DFT results

[r2SCAN-L] CuSiO3 (space group Pmma), Cd substituting for Cu, 1 in 8 (remark: not the ground state): theoretical E_LUMO − E_HOMO = 0.977 eV
[AM05] MgCu5 (space group F-43m), Pb substituting for Mg, 1 in 4: density of states N(E) averaged over approximately EF ± 0.4 eV = 0.348 states/eV per atom
[HLE17] tetragonal YScSe2 (space group P4/mmm), neutral Se antisite on the Sc site, 32-atom cell: density of states N(E) averaged over approximately EF ± 0.4 eV = 0.663 states/eV per atom
[optB88-vdW] trigonal SnB2O3F2 (space group P31m), atomically thin sheet, 1 layer (remark: doubtful): EA = 6.21 eV